DFT results

Task: estimate the DFT-r2SCAN result for TmNi3Ga2 [P6/mmm].
Answer: shear modulus 71 GPa and modulus of elasticity 182 GPa